Simulation summary

W₃FeB₃ (Cmcm) by r2SCAN → density ρ 14.69 g cm⁻³, E_compound − E_competing phases 5 meV atom⁻¹, cohesive energy 7.11 eV per atom, density of states at the Fermi level 0.37 per eV per atom
CaMg₂Ni₉ (R3̄m) by r2SCAN → largest atomic magnetic moment 0.55 μB, saturation magnetic polarisation Js 0.29 T, abs((N_↑ − N_↓)/(N_↑ + N_↓)) at EF 49 %, energy gain of the FM state over the most stable alternative spin configuration 18 meV per magnetic atom